Calculated properties

Task: estimate the r2SCAN+rVV10 result for a freestanding ZrO2 membrane with (112) faces and 8 cation layers, derived from the tetragonal P42/nmc polymorph (planes indexed using lattice constants 3.6, 3.6, 5.2 Å, after adsorption of 3 HCl on each face of the 37 Å² cell) (remark: not checked against measurements; the bare film is only metastable; it may have no barrier to the lower form; sensitive to the arrangement of H; only metastable).
Answer: ionization potential change ΔI compared with the bare slab (bulk valence band top to vacuum level, both faces averaged) 1.70 eV

Q: What does one-shot HSE06 on r2SCAN+rVV10 orbitals and geometries give for a freestanding Hf0.5Zr0.5O2 membrane with (101) faces and 5 cation layers, derived from the tetragonal P42/nmc polymorph (orientation given in the axes of a 3.6 × 3.6 × 5.2 Å cell, Hf planes alternating with Zr planes, 4 HF per surface, in-plane cell area 45 Å²) (remark: not checked against measurements; the bare film is only metastable; it may have no barrier to the lower form; sensitive to the arrangement of H; only metastable)?
A: The ionization potential change ΔI compared with the bare slab (bulk valence band top to vacuum level, both faces averaged) is -0.73 eV.

Task: estimate the r2SCAN+rVV10 result for free-standing rs-GaN(110) (bulk space group Fm-3m, thickness of 10 cation layers) (2×2 in-plane cell, uptake of 3 H2O per face per 50 Å²) (remark: not checked against measurements; the film's outer layers changed phase; the bare film is only metastable; sensitive to the arrangement of H).
Answer: ionization potential change ΔI compared with the bare slab (bulk valence band top to vacuum level, both faces averaged) -1.46 eV

Task: estimate the one-shot HSE06 on r2SCAN+rVV10 orbitals and geometries result for the 4-cation-layer rutile (P42/mnm) SnO2(110) slab in vacuum (2×1 in-plane cell, uptake of 2 NH3 per face per 43 Å²) (remark: not checked against measurements; sensitive to the arrangement of H).
Answer: ionization potential change ΔI compared with the bare slab (bulk valence band top to vacuum level, both faces averaged) -2.73 eV